| Crystal | Space group | Theory | ΔEf [eV atom⁻¹] |
|---|---|---|---|
| intermetallic Zr5Co4Pt | P4/mmm, no. 123 | r²SCAN | -0.45 |
| intermetallic WPt3Zn2 | P4/mmm, no. 123 | r²SCAN | -0.48 |
| nickel aluminum silicide Ni3Al2Si | Cmmm, no. 65 | r²SCAN | -0.53 |
| Rb2SrZn3F12 | R-3m | r²SCAN | -2.70 |
| C12H13CdNO6S2 | P21, no. 4 | r2SCAN+rVV10 | -0.40 |
| barium platinum phosphide BaPt4P6 | C2/c, no. 15 | r²SCAN | -0.91 |
| yttrium iridium copper phosphide Y2Ir4CuP3 | P-4m2, no. 115 | r²SCAN | -0.99 |
| Cu3Mn2F12·12H2O | P-1, no. 2 | r2SCAN+U | -1.51 |
| VCo2Ni2 | C2/m | r²SCAN | -0.06 |
| bismuth cobalt iron oxide Bi4CoFe3O12 | P1, no. 1 | r2SCAN+U | -1.46 |
| cesium rubidium protactinium chloride CsRb2PaCl8 | P2/m, no. 10 | r2SCAN+rVV10 | -2.21 |
| Ca2RuSbO6 | P21/c, no. 14 | r²SCAN | -2.17 |